Simulation summary

Crystal & Symmetry & Case & Functional & Remark & net μ_spin per cell [μ_B] & Maximum site-projected spin moment [μ_B] \\
\hline
KNbO3 & Amm2 & Sn substituting for Nb, 1 in 8 & AM05 & doubtful & 0.358 & 0.023 \\